Calculated properties

the reaction NH3* → NH2* + H* on Mo(321) precovered with 6.3 I per nm², 1.11 nm² cell by harmonic transition-state theory on RPBE//rev-vdW-DF2 (remark: the barrier may be too high, as the path starts above the reactants' lowest state; the layer rearranges into a higher form than its reference, and a lower one may exist; any barrier to entering the layer is left out) -> log₁₀ of the reaction probability per gas-surface collision at 300 °C, without blocking by the layer -10.6
reaction Ir(cod)(Cp)* → Ir(cyclo[CCHCHCHCH])(cod)* + H* on Ir(211) precovered with 1.6 (Cp) per nm², 1.82 nm² cell, cod: 1,5-cyclooctadiene by harmonic transition-state theory on r²SCAN+rVV10//rev-vdW-DF2 (remark: the same calculation in rev-vdW-DF2 missed its lab check on clean surfaces' barriers; the barrier may be far too high, as the path may not begin at the reactant's lowest pose; any barrier to entering the layer is left out; may be too fast, as any rise to the separated fragments isn't counted) -> log₁₀ of the reaction probability per gas-surface collision at 300 °C, without blocking by the layer 0.0
reaction AlH3(N(CH3)3)* → AlH3* + N(CH3)3* on Al-terminated γ-TiAl(110) precovered with 7.3 Br per nm², 1.37 nm² surface supercell by harmonic transition-state theory on rev-vdW-DF2 (remark: this method missed its lab check on clean surfaces' barriers; the layer has a lower arrangement that the search missed; the barrier may be too high, as the path starts above the reactants' lowest state; the saddle has no imaginary mode on a rigid slab; the surface itself rearranges; counts from the reactant's rearranged layer; the top may be too high, as its layer is in a higher form than the reactant's; may include a further rebuilding of the surface; any barrier to entering the layer is left out; may be too fast, as any rise to the separated fragments isn't counted) -> log₁₀ of the reaction probability per gas-surface collision at 300 °C, without blocking by the layer 0.0
the reaction Si3H8* → SiH3SiH2* + SiH3* on Si-terminated Mo3Si(110) precovered with 3.7 N(CH3)2 per nm², 1.35 nm² cell by harmonic transition-state theory on r²SCAN+rVV10//rev-vdW-DF2 (remark: the same calculation in rev-vdW-DF2 missed its lab check on clean surfaces' barriers; the layer rearranges into a higher form than its reference, and a lower one may exist; the search may have missed a lower arrangement of the layer) -> log₁₀ of the reaction probability per gas-surface collision at 300 °C, without blocking by the layer 0.0
the reaction Rh(MeCp)(chd)* → Rh(cyclo[C(CH2)CHCHCHCH])(chd)* + H* on Rh(111) precovered with 7.6 O per nm², 1.57 nm² cell, chd: 1,3-cyclohexadiene by harmonic transition-state theory on r²SCAN+rVV10//rev-vdW-DF2 (remark: the same calculation in rev-vdW-DF2 missed its lab check on clean surfaces' barriers; the layer has a lower arrangement that the search missed; the barrier may be too high, as the path starts above the reactants' lowest state; the layer rearranges into a higher form than its reference, and a lower one may exist; the search may have missed a lower arrangement of the layer; any barrier to entering the layer is left out; the slab's lower magnetic state isn't used; may be too fast, as any rise to the separated fragments isn't counted) -> log₁₀ of the reaction probability per gas-surface collision at 300 °C, without blocking by the layer 0.0
reaction Ni(dmap)2* → Ni(dmap)* + dmap* on Al/Ni-terminated NiAl(110) precovered with 1.2 dmap per nm², 1.64 nm² cell, dmap: 1-dimethylamino-2-propoxide by harmonic transition-state theory on rev-vdW-DF2 (remark: this method missed its lab check on clean surfaces' barriers; the layer has a lower arrangement that the search missed; the search may have missed a lower arrangement of the layer; any barrier to entering the layer is left out; may be too fast, as any rise to the separated fragments isn't counted; DFT didn't follow the whole path) -> log₁₀ of the reaction probability per gas-surface collision at 300 °C, without blocking by the layer 0.0
reaction Ru(C6H6)(tmm)* → Ru(cyclo[CCHCHCHCHCH])(tmm)* + H* on Ru(0001) precovered with 10.1 H per nm², 1.59 nm² cell, tmm: trimethylenemethane by harmonic transition-state theory on r²SCAN+rVV10//rev-vdW-DF2 (remark: the same calculation in rev-vdW-DF2 missed its lab check on clean surfaces' barriers; the barrier may be too high, as the path starts above the reactants' lowest state; the search may have missed a lower arrangement of the layer; any barrier to entering the layer is left out; may be too fast, as any rise to the separated fragments isn't counted) -> log₁₀ of the reaction probability per gas-surface collision at 300 °C, without blocking by the layer 0.0
the reaction SiH3N(CH3)2* → N(CH3)2* + SiH3* on Si-terminated PtSi(011) (axes b < a < c) precovered with 5.1 F per nm², 1.58 nm² cell by harmonic transition-state theory on RPBE//rev-vdW-DF2 (remark: the surface itself rearranges; the layer rearranges into a higher form than its reference, and a lower one may exist; any barrier to entering the layer is left out; may be too fast, as any rise to the separated fragments isn't counted) -> log₁₀ of the reaction probability per gas-surface collision at 300 °C, without blocking by the layer -20.7
the reaction SiH3CH3* → CH3* + SiH3* on Si-terminated NiSi2(111) precovered with 1.7 PF3 per nm², 1.15 nm² cell by harmonic transition-state theory on RPBE//rev-vdW-DF2 -> log₁₀ of the reaction probability per gas-surface collision at 300 °C, without blocking by the layer -21.2
reaction Cu(hfac)(vtms)* → Cu(CF3C(O)CC(CF3)O)(vtms)* + H* on Al-terminated θ-CuAl2(001) precovered with 15.9 Al per nm², 1.83 nm² cell, hfac: hexafluoroacetylacetonate, vtms: vinyltrimethylsilane, SiC5H12 by harmonic transition-state theory on rev-vdW-DF2 (remark: this method missed its lab check on clean surfaces' barriers; the barrier may be far too high, as the path may not begin at the reactant's lowest pose; may be too fast, as any rise to the separated fragments isn't counted) -> base-10 logarithm of the reactive sticking coefficient at 300 °C -0.1
the reaction Al(C2H5)3* → Al(C2H5)2* + C2H5* on Al/Sc-terminated Al3Sc(111) precovered with 5.2 I per nm², 1.16 nm² cell by harmonic transition-state theory on RPBE//rev-vdW-DF2 (remark: the saddle has no imaginary mode on a rigid slab; any barrier to entering the layer is left out; may be too fast, as any rise to the separated fragments isn't counted) -> log₁₀ of the reaction probability per gas-surface collision at 300 °C, without blocking by the layer -16.1
SiH2I2* → SiH2I* + I* on Ni/Si-terminated NiSi(111) with 8.6 preadsorbed CO per nm², 1.16 nm² surface supercell by harmonic transition-state theory on rev-vdW-DF2 (remark: this method missed its lab check on clean surfaces' barriers; the layer rearranges into a higher form than its reference, and a lower one may exist) -> log₁₀ of the reaction probability per gas-surface collision at 300 °C, without blocking by the layer -18.4
SiHCl3* dissociation into SiHCl2* and Cl* on the Si-terminated (112) surface of tetragonal MoSi2 with 6.5 preadsorbed Br atoms per nm², 1.24 nm² surface supercell by harmonic transition-state theory on RPBE//rev-vdW-DF2 (remark: the layer has a lower arrangement that the search missed; the barrier may be too high, as the path starts above the reactants' lowest state; the surface itself rearranges; counts from the reactant's rearranged layer; the top may be too high, as its layer is in a higher form than the reactant's) -> log₁₀ of the reaction probability per gas-surface collision at 300 °C, without blocking by the layer -38.2
SiH2I2* → SiH2I* + I* on Co/Si-terminated CoSi(100) with 3.4 preadsorbed CH2CHCH2 per nm², 1.17 nm² surface supercell by harmonic transition-state theory on optB88-vdW//rev-vdW-DF2 (remark: the same calculation in rev-vdW-DF2 missed its lab check on clean surfaces' barriers; the barrier may be too high, as the path starts above the reactants' lowest state; the layer rearranges into a higher form than its reference, and a lower one may exist) -> log₁₀ of the reaction probability per gas-surface collision at 300 °C, without blocking by the layer 0.0
WOCl4* dissociation into WCl4* and O* on the Si-terminated (112) surface of tetragonal WSi2 with 6.4 preadsorbed Cl atoms per nm², 1.24 nm² surface supercell by harmonic transition-state theory on optB88-vdW//rev-vdW-DF2 (remark: the same calculation in rev-vdW-DF2 missed its lab check on clean surfaces' barriers; the layer has a lower arrangement that the search missed; the saddle has no imaginary mode on a rigid slab; the surface itself rearranges; the layer rearranges into a higher form than its reference, and a lower one may exist; may include a further rebuilding of the surface; DFT didn't follow the whole path; the saddle is mainly another motion than the bond's breaking; may be too fast, as any rise to the separated fragments isn't counted) -> log₁₀ of the reaction probability per gas-surface collision at 300 °C, without blocking by the layer -13.4
the reaction Si2Cl6* → 2 SiCl3* on Si-terminated NbSi2(10-12) precovered with 13.7 F per nm², 1.53 nm² cell by harmonic transition-state theory on RPBE//rev-vdW-DF2 (remark: the barrier may be too high, as the path starts above the reactants' lowest state; the surface itself rearranges; the layer rearranges into a higher form than its reference, and a lower one may exist; may include a further rebuilding of the surface; no saddle, and the path may rise further; may be too fast, as any rise to the separated fragments isn't counted) -> log₁₀ of the reaction probability per gas-surface collision at 300 °C, without blocking by the layer -37.4